According to rev-vdW-DF2, the reaction H2O* + O* → 2 OH* on Ru(0001) has an oxygen-hydrogen distance in the activated complex (bond being broken) of 1.30 angstrom, a TS H···O distance (bond formation) of 1.16 angstrom, a magnitude of the imaginary frequency at the transition state in the rigid-slab approximation of 786 cm-1, a net QTAIM charge on the adsorbate in the transition state of -0.92 e and a ZPE difference between transition state and initial state of -0.11 eV.